HSE run on gamma-germanium nitride (Fd-3m), (110) slab, terminated by a half-occupied layer of N, with a half-occupied layer of Ge, a half-occupied layer of N and Ge2N2 beneath, from the bulk band edges finished: ionization potential = 7.89 eV
r2SCAN+U run on CaF6Mn (Fm-3m), (111) slab, terminated by a half-occupied layer of Ca, with 3 F beneath, from the bulk band edges finished: ionization potential = 9.28 eV
HSE run on F8Ge2Hf (C2/m), (100) slab, Ge-terminated, with 3 F beneath, from the bulk band edges finished: ionization potential = 8.12 eV
HSE run on BaCuDyTe3 (Cmcm), (001) slab, terminated by a half-occupied layer of BaCuTe, with Te beneath, from the bulk band edges (remark: 4f levels left out) finished: ionization potential = 4.66 eV
HSE run on C13H13AgN4O3S (P-1), (10-1) slab, terminated by 2 H, with C2H and C3H beneath, from the bulk band edges finished: ionization potential = 5.80 eV
r²SCAN run on sodium aluminum hexahydride (P2_1/c), (001) slab, H-terminated, with 2 Na beneath, from the bulk band edges finished: ionization potential = 4.67 eV
r2SCAN+U+rVV10 run on Br3CsTi (C2/m), (20-1) slab, terminated by a half-occupied layer of Br, with CsBr beneath, from the bulk band edges finished: ionization potential = 4.69 eV
r²SCAN run on CMg4N4 (Pnma), (102) slab, terminated by N (out of MgCN5), with C (out of MgC), Mg (out of MgC), Mg, MgN, MgCN4 (out of MgCN5) and 2 N beneath, from the bulk band edges finished: ionization potential = 4.44 eV
r²SCAN run on cubic MgO6Pb2Te, (100) slab, terminated by a half-occupied layer of Pb2O2, with MgTeO4 beneath, from the bulk band edges finished: ionization potential = 6.37 eV
HSE run on WMo3Se8 (P-6m2), (0001) surface, ending in Se over Mo, Se, Se and W, from the bulk band edges finished: ionization potential = 5.31 eV
r2SCAN+rVV10 run on AgCuAl2Te4 (I-4), (102) surface, ending in AgCuAl2Te3 over Te, from the bulk band edges finished: ionization potential = 5.17 eV
r²SCAN run on HfO6Sr4 (R-3c), (10-11) slab, O-terminated, with 2 Sr beneath, from the bulk band edges finished: ionization potential = 3.82 eV